Formula; System; Method; Remark; Result
InGaZnO4 (amorphous, quench rate = 270 K/ps); "In atom (bonded to 6 O; 3.73 Å from the defect) at interstitial H (charge +1; as a hydroxyl; nearest metals Ga at 2.3 Å, Ga at 2.5 Å, In at 3.2 Å, Ga at 3.4 Å and In at 3.5 Å)"; LAK on r2SCAN geometries; "such values missed their lab check, which had only other elements; a learned potential made the glass; includes a lasting rearrangement of the glass"; quadrupole coupling constant C_Q of ¹¹⁵In -172 MHz
amorphous In-Ga-Zn oxide (In:Ga:Zn = 10:1:1); In atom (bonded to 6 O at 2.14 to 2.43 Å), defect-free, quenched sample 2; LAK on r2SCAN geometries; "such values missed their lab check, which had only other elements; a learned potential made the glass; the sign means little, as η is near 1"; quadrupole coupling constant C_Q of ¹¹⁵In 185 MHz
amorphous 3:1:1 indium-gallium-zinc oxide; In atom (bonded to 5 O at 2.09 to 2.36 Å), melt-quench model no. 4, without defects; LAK on r2SCAN geometries; "such values missed their lab check, which had only other elements; a learned potential made the glass"; quadrupole coupling constant C_Q of ¹¹⁵In 122 MHz
a-In-Zn-O (cation ratio In:Zn = 1:1); "In atom (bonded to 6 O; 2.78 Å from the defect) at an O vacancy holding one H (charge +1; as H on metal; the missing O was bonded to 4 In; nearest metals In at 2.1 Å, In at 2.2 Å, In at 2.8 Å, Zn at 3.2 Å and In at 3.2 Å)"; HSE06 on r2SCAN geometries; "such values missed their lab check, which had only other elements; a learned potential made the glass; includes a lasting rearrangement of the glass"; quadrupole coupling constant C_Q of ¹¹⁵In -267 MHz
amorphous 4:1:1 indium-gallium-zinc oxide; "In atom (neighbours O at 2.04, 2.07, 2.12, 2.17 and 2.18 Å; nearest metal Zn at 2.98 Å; 2.54 Å from the defect) at interstitial H (charge +1; as a hydroxyl; nearest metals Ga at 2.5 Å, In at 2.5 Å, In at 2.5 Å, Zn at 2.7 Å and In at 3.3 Å)"; LAK on r2SCAN geometries; "such values missed their lab check, which had only other elements; a learned potential made the glass"; "quadrupole coupling constant C_Q of ¹¹⁵In -79 MHz; electric field gradient asymmetry parameter 0.66"
amorphous 5:1:6 indium-gallium-zinc oxide; "In atom (bonded to 7 O; 3.93 Å from the defect) at an O vacancy (charge +2; the missing O was bonded to 1 In and 3 Zn; nearest metals Zn at 2.0 Å, In at 2.3 Å, Zn at 2.4 Å, Zn at 2.5 Å and In at 3.6 Å)"; LAK on r2SCAN geometries; "such values missed their lab check, which had only other elements; a learned potential made the glass"; quadrupole coupling constant C_Q of ¹¹⁵In 211 MHz
a-In-Zn-O (cation ratio In:Zn = 1:2); In atom (bonded to 5 O at 2.03 to 2.35 Å), melt-quench model no. 2, without defects; HSE06 on r2SCAN geometries; "such values missed their lab check, which had only other elements; a learned potential made the glass"; quadrupole coupling constant C_Q of ¹¹⁵In 271 MHz
amorphous form of In2O3; "In atom (bonded to 6 O; 3.55 Å from the defect) at an O vacancy holding one H (charge -1; as H on metal; the missing O was bonded to 3 In; nearest metals In at 1.8 Å, In at 1.9 Å, In at 2.2 Å, In at 3.5 Å and In at 3.5 Å)"; LAK on r2SCAN geometries; "such values missed their lab check, which had only other elements; a learned potential made the glass; it may ionize in a larger cell; metals trap two of the electrons, and in HSE06 such forms are almost never as stable as charge +1"; quadrupole coupling constant C_Q of ¹¹⁵In 200 MHz